First-principles data

gaseous GeMeEt, name: ethyl(methyl)germanium | ωB97M-V//ωB97X-D3(BJ) | spin multiplicity of the ground state 1
single adatom of Ru on Mo(110) with one quarter of its top-layer sites taken by W | transition-state theory on RPBE with r2SCAN+rVV10's prefactor (remark: not checked against measurements; the added element's arrangement is assumed) | single-path hopping rate in the most favourable direction at 25 °C 0.015 s⁻¹ | single-path hopping rate in the most favourable direction at 100 °C 10 s⁻¹ | single-path hopping rate in the most favourable direction at 250 °C 18000 s⁻¹ | single-path hopping rate in the most favourable direction at 400 °C 1.1e+06 s⁻¹
HMe-amd adsorbed on Al/Sc-terminated Al3Sc(111), HMe-amd: N,N'-dimethylacetamidine | detailed balance with unit sticking on rev-vdW-DF2 (remark: this method missed its lab check on binding energies) | log₁₀ of the desorption rate coefficient in s⁻¹ at 200 °C 1.7 | log₁₀ of the desorption rate coefficient in s⁻¹ at 300 °C 4.8 | log₁₀ of the desorption rate coefficient in s⁻¹ at 400 °C 6.9
neutral Ni atom interacting with a neutral Cu atom in vacuum, lowest electronic state found, relative to the separate atoms | scalar-relativistic ωB97M-V (remark: not checked against measurements) | E_int at R = 2 Å -1.525 eV
non-crystalline In–Ga–Zn oxide with [In]:[Ga]:[Zn] = 2:3:1, O atom (bonded to 2 Ga and 1 Zn; 2.83 Å from the defect) at interstitial H (charge +1; as a hydroxyl; nearest metals Ga at 2.4 Å, Ga at 2.5 Å, Ga at 2.8 Å, Ga at 2.8 Å and In at 3.2 Å) | HSE06 on r2SCAN geometries (remark: such values missed their lab check; a learned potential made the glass) | ¹⁷O quadrupole coupling C_Q (eQV_zz/h) 6.58 MHz
gaseous Cl2O, name: dichlorine monoxide | ωB97M-V without VV10//ωB97X-D3(BJ) (remark: not checked against measurements) | isotropic static electronic polarizability 5.61 Å3
a-InGaZnO4 (cooling rate 3 K/ps), Ga atom (bonded to 5 O at 1.85 to 2.12 Å), defect-free, quenched sample 5 | r²SCAN (remark: such values missed their lab check; a learned potential made the glass) | ⁷¹Ga NMR quadrupolar coupling parameter C_Q -8.6 MHz | electric field gradient asymmetry parameter 0.74
reaction ZrI4* + H* → ZrI3* + HI* on Si-terminated ZrSi2(021) (axes c < a < b) | r2SCAN+rVV10//rev-vdW-DF2 (remark: the same calculation in rev-vdW-DF2 missed its lab check; the saddle is mainly another motion than the bond's breaking) | transition-state energy relative to the separately adsorbed reactants 1.99 eV